First-principles data

Formula, Space group, Case, Theory, Remark, Result, expt.
Tl2CrBr4, P4/mmm, -, r²SCAN, -, "lead of parallel spins with both orders on one structure -20.9 meV per magnetic atom; change of the lead of parallel spins for each 1% more volume 0.73 meV per magnetic atom; size of the moments with parallel spins over that in the opposed order 1.00; excess volume of parallel spins over the opposed order 0.32 %; share of the antiparallel order's lead that 1% more volume takes away 3.5 %; lead of the antiparallel order, with both orders on one structure 21 meV per magnetic atom", -
Co₃Pt, #139, -, r²SCAN, -, volume 12.1 Å³/atom, -
vanadium ferrite (Fe₂VO₄), #8, -, r2SCAN+U, -, formation energy -1.90 eV/atom, -
Fe2Co, P-3m1, -, r²SCAN, -, density 8.27 g/cm³; energy above competing phases 6 meV/atom; cohesive energy 4.84 eV/atom; states at Fermi level 0.39 per eV per atom, -
cesium hexafluorophosphate (CsPF₆), #205, -, the Bethe-Salpeter equation (on r2SCAN's bands), -, binding energy of the lowest singlet exciton by the Bethe-Salpeter equation 2.310 eV; height of the first bright exciton above the lowest singlet 957 meV; separation of the lowest singlet from the first that isn't dark 922 meV; height of the lowest singlet exciton above the lowest triplet 293.8 meV, -
Na2Be2AsP, Pmma, -, HSEsol, -, formation energy -0.51 eV/atom, -
Li₂SnTeO₆, #34, -, r²SCAN, -, shear modulus 64 GPa; Young's modulus 162 GPa, -
Sr₆Mn₅Re₆O₃₂, #148, -, r2SCAN+U, -, volume 14.2 Å³/atom, -
Fe7Co4Si5, P-43m, -, r²SCAN, -, largest atomic moment 2.85 μB; magnetisation 1.10 T; size of the spin polarisation at Fermi level 75 %; lead of parallel spins over the best other order 341 meV per magnetic atom, -
lanthanum manganite (LaMnO₃), #74, -, r2SCAN+U, -, density 6.64 g/cm³; states at Fermi level 0.04 per eV per atom, "LaMnO3 (orthorhombic perovskite, Pnma): density = 6.57 g/cm³ (0.02% Mn4+, from lattice constants)"
perovskite barium hafnium sulfide, -, -, HSE06, -, computed band gap 2.04 eV, -
LiCu₂Ga, #194, -, r²SCAN, -, density 6.44 g/cm³; energy above competing phases 46 meV/atom; cohesive energy 3.20 eV/atom; states at Fermi level 0.30 per eV per atom, -
Mg₄ZnSe₅, #82, -, r2SCANh, -, formation energy -1.38 eV/atom, -
LiLaTi₂O₆, #155, -, r²SCAN, -, net magnetic moment 0.00 μB/atom, -
Sr₂TiSnO₆, #87, -, r2SCANh, -, volume 12.5 Å³/atom, -
CsRb₄Br₅, #139, -, r2SCAN+rVV10, -, net magnetic moment 0.00 μB/atom, -
RbNaPtSe2, Cmc21, -, r2SCAN+rVV10, -, density 5.89 g/cm³; energy above competing phases 31 meV/atom; cohesive energy 3.66 eV/atom, -
Sm₃Y₃MoTe₂, #189, -, r²SCAN, -, density 6.90 g/cm³; energy above competing phases 53 meV/atom; states at Fermi level 1.01 per eV per atom, -
MnC₆I₂, #164, -, r2SCAN+rVV10, the magnetic order is undecided, net magnetic moment 0.56 μB/atom, -
BaPd₅Pb₃, #63, -, r²SCAN, -, computed band gap 0.00 eV, -
Li₅SiP₃, #44, -, r²SCAN, -, net magnetic moment 0.00 μB/atom, -
SrCaSb, #139, element: F, r2SCAN+rVV10, -, mean binding energy of F in the voids 6.27 eV per atom; swelling on filling with F 6.1 %; energy above rivals once filled with F -6 meV per atom; mean binding energy of the F that fills it 6.27 eV; size of the change of volume for each F atom added 6.2 Å³, -
LiBe2H5, P2, -, PBE, -, volume 9.0 Å³/atom, -
Li3Mn2(PO4)3, P21/c, -, r2SCAN+U, the magnetic order is undecided, largest atomic moment 3.36 μB; magnetisation 0.00 T; lead of parallel spins over the best other order 0.0 meV per magnetic atom, -
LaGdFeC₂, #62, -, PBE, -, density 7.53 g/cm³; energy above competing phases 63 meV/atom; cohesive energy 5.88 eV/atom; states at Fermi level 0.67 per eV per atom, -
WMn2B, I4/mcm, -, r²SCAN, -, formation energy -0.10 eV/atom, -
NaPt₆Zn₅, #139, -, r²SCAN, -, formation energy -0.53 eV/atom, -
Be2TiO4, R-3, -, HSE06, -, net magnetic moment 0.00 μB/atom, -
GeIrO₄, #113, -, r2SCANh, -, computed least direct gap 1.39 eV; density 9.18 g/cm³, -
Mg₅V₄O₉, #71, -, r²SCAN, -, computed least direct gap 1.75 eV, -
Li₃Sc₃Nb₂C₄, #166, -, r²SCAN, -, states at Fermi level 0.31 per eV per atom, -
Tb3HO4, P-6m2, -, r²SCAN, -, volume 13.5 Å³/atom, -